{"formula": "Nb2VGe6", "sg": "C222", "xc": "PET-OMat-S (machine-learned potential)", "elastic-constant Debye temperature TD [K]": 443.0}
{"formula": "HfTi4N5", "sg": "Immm", "xc": "PBEsol", "elastic-constant Debye temperature TD [K]": 776.2}
{"formula": "LaYInGa", "sg": "P4mm", "xc": "PBEsol", "elastic-constant Debye temperature TD [K]": 233.6}
{"formula": "Sc4NS", "sg": "C2/m", "xc": "PBEsol", "elastic-constant Debye temperature TD [K]": 453.1}
{"formula": "Nb2Zr2B3", "sg": "C2/m", "xc": "r2SCAN", "elastic-constant Debye temperature TD [K]": 542.0}
{"formula": "HfTiZrNi4Si4", "sg": "Imm2", "xc": "r2SCAN", "elastic-constant Debye temperature TD [K]": 554.1}
{"formula": "Cd2HgZnS4", "sg": "I-42m", "xc": "PBEsol", "elastic-constant Debye temperature TD [K]": 226.6}
{"formula": "Al2AsSb", "sg": "R-3m", "xc": "PBEsol", "elastic-constant Debye temperature TD [K]": 303.4}